DFT results

According to PBE, the (11-20) ordered Si0.5Sn0.5 surface (R-3m) (d_slab = 8.5 Å, hydrogen termination) has a z_max − z_min of the non-H nuclei in the slab of 6.855 Å and a d_min (non-H atoms only) of 2.397 Å.